| crystal | symmetry | case | functional | remark | result |
|---|---|---|---|---|---|
| ZnAlSbS | R3m | - | r²SCAN | - | bulk modulus 58 GPa |
| Zr4Zn3 | No. 191 | (11-21)-oriented surface | r²SCAN | - | work function 3.66 eV |
| Rh3Zn2Sb | No. 164 | (0001)-oriented surface | r²SCAN | - | surface energy 1.26 J/m2 |
| Ti6PdGaN2 | No. 38 | - | r²SCAN | - | volume 13.6 Å³/atom |
| PrRh2Zn4 | No. 136 | - | r²SCAN | 4f levels left out | calculated band gap 0.00 eV |
| CuCrO2 | R-3m | - | r²SCAN+U | - | mean linear thermal expansion at 300 K in the full quasi-harmonic approximation by r2SCAN+U 5.1 10⁻⁶/K; share of the positive part of the expansion at 300 K that modes with a negative Grüneisen parameter cancel, by r2SCAN+U 2 %; lowest thermal expansion in any direction at 300 K by r2SCAN+U 1.1 10⁻⁶/K; highest thermal expansion in any direction at 300 K by r2SCAN+U 6.9 10⁻⁶/K |
| CuGePS | R3m | - | r²SCAN | - | energy of formation -0.29 eV/atom |
| TiTaN | P3m1 | neutral N vacancy | r²SCAN | - | change of the net moment by a vacancy 0.00 μB |
| Hf2ZrAs | Cmcm | - | r²SCAN | - | shear modulus 64 GPa; Young's modulus 166 GPa |
| Hf2GeSb3 | No. 115 | (001)-oriented surface | RPBE | on (001), nearest to Sb | barrier to splitting gaseous O2 in RPBE 0.02 eV |
| BiOS | No. 64 | (101)-oriented surface | r²SCAN+rVV10 | - | ionization energy 4.81 eV |
| MgTa2N3 | P63/mcm | (11-20) surface | the study of adsorption in HSE06 (starting from r²SCAN's structures) | - | adsorption energy of O by HSE06 -2.806 eV |
| Er3CuSnS7 | No. 173 | (10-10)-oriented surface | HSE06, as a correction to r²SCAN+rVV10 | 4f levels left out | ionisation energy by HSE06 at the most stable face 6.21 eV; electron affinity by HSE06 3.71 eV |
| Ba15CdZr12Ti4O48 | No. 8 | - | r²SCANh | - | volume 14.2 Å³/atom |
| Cd2ZnSe3 | No. 9 | - | r²SCAN+rVV10, without spin-orbit coupling, averaged at 300 K, over all directions | - | mean hole mass 0.75 mₑ |
| NaLa2IrO6 | No. 14 | - | r²SCAN | - | energy of formation -2.53 eV/atom |